AuF2 [Immm] / PBEsol+D3 / average DOS within approximately ±0.4 eV of the Fermi level 0.334 states/eV per atom
Cs3RbSn4Sb4 [Cm] / MACE-MPA-0 (machine-learned potential) / K0 18 GPa
Ni2TeSe3S3 [P-31m], 2 + 2 superlattice / DFT (PBEsol) / density ρ 5.939 g/cc / mean NN distance 2.361 angstrom / cell parameter a 6.425 angstrom / cell parameter along the c axis 9.042 angstrom / average nearest-neighbor distance around Se (CN = 2) 2.456 angstrom / average nearest-neighbor distance around S (CN = 2) 2.239 angstrom
Sc3C [R-3m] / DFT (r2SCAN) / average DOS within approximately ±0.4 eV of the Fermi level 1.079 states/eV per atom
Ti3Ta3Ge2 [R-3], 2 + 2 superlattice / DFT (r2SCAN) / average DOS within approximately ±0.4 eV of the Fermi level 1.124 states/eV per atom
NaCl-type InSe / DFT (PBEsol) / K0 59 GPa; vs experiment: bulk modulus 51.2 GPa (rock-salt, high-pressure phase, extrapolated to zero pressure, powder XRD)
La3LuO [Pm-3m] / r²SCAN+D3(BJ)-ATM / E_form -1.3 eV per atom
Al2SeSBrCl [Pm], 1 + 1 superlattice / G0W0+BSE / 589 nm reflectivity 11.36 % / index of refraction n for 589 nm light 2.017
Co2Fe2SrBaP4 [C222], 1 + 1 superlattice / DFT (PBEsol) / K0 103 GPa
CoIr2Mn [P4/mmm] / DFT (PBEsol) / K0 300 GPa
Ni2HfSi2 [I4/mmm] / LAK (remark: doubtful: it includes the strain energy of another functional's geometry) / E_form -0.7 eV per atom
MgSiSb2 [I-42d] / hybrid DFT (HSE06) (remark: doubtful) / effective mass of electrons 0.37 m_0